At the RPBE on r2SCAN geometries level, Be in solid solution in cubic WN (space group Pm-3m) (rich limits set by the pure elements or spontaneous vacancies, ignoring other compounds) (remark: not checked against measurements) shows a W-rich equilibrium activation enthalpy of interstitial diffusion, with its most stable site as the zero of energy of 5.65 eV and a N-rich equilibrium activation enthalpy of interstitial diffusion, with its most stable site as the zero of energy of 5.65 eV.
According to PBEsol on r2SCAN geometries, dissolved Cd in RuSi (space group Pm-3m) (rich limits set by the pure elements or spontaneous vacancies, ignoring other compounds) (remark: not checked against measurements; this route is in doubt) has a Ru-rich equilibrium activation enthalpy of interstitial diffusion, with its most stable site as the zero of energy of 9.48 eV and a Si-rich equilibrium activation enthalpy of interstitial diffusion, with its most stable site as the zero of energy of 8.56 eV.